Calculations on atomic Rh adsorbed on Al/Rh-terminated RhAl(110) precovered with 4.0 Al(CH3) per nm² (A = 1.01 nm²) with optB88-vdW//rev-vdW-DF2 (remark: the same calculation in rev-vdW-DF2 missed its lab check on clean surfaces) yield a formation energy (against Rh(s)) of -0.57 eV and a change in adsorption energy from the clean surface (positive if weaker) of -1.50 eV.